Calculated properties

second intermediate in the aqueous cleavage of the Si-N bond of SiCl(OH)2-NHSiH3 (a cluster model of nitride with leftover Cl) by F⁻, 3 further explicit waters, etchant at 1 mol/L, associative path; at this point: adduct by B3LYP-D4/C-PCM => Si(central)–N(leaving) bond length 1.918 angstrom, Si–F distance to the incoming group 1.634 angstrom, angle between the newly bound group and the leaving group at the reaction center 89 degrees
fluorinated α-Al2O3(0001), with 15.3 bridging F per nm², then modified (O replaced by 2 F: 0.7 per nm²), recoil ejection of AlF from the surface, single trajectory, E_recoil = 13.75 eV, AlF with its bridging ligands kicked collectively along the outward normal, 2 Al–O + 3 Al–F + 1 F–Al bonds to the surface, Al depth 3.50 Å below the top atom, cell area 1.37 nm², 0 K, leaving fragment = kicked atoms + ligands still attached − any lost by r²SCAN molecular dynamics (remark: may be off, as the trajectory didn't conserve energy well) => surface-normal kinetic energy of the escaping fragment at 81.6 fs 2.33 eV, surface-normal kinetic energy of the escaping fragment at 102.02 fs 0.91 eV, surface-normal kinetic energy of the escaping fragment at 131.64 fs 0.68 eV, surface-normal kinetic energy of the escaping fragment at 165.58 fs 0.37 eV, surface-normal kinetic energy of the escaping fragment at 365.52 fs 0.20 eV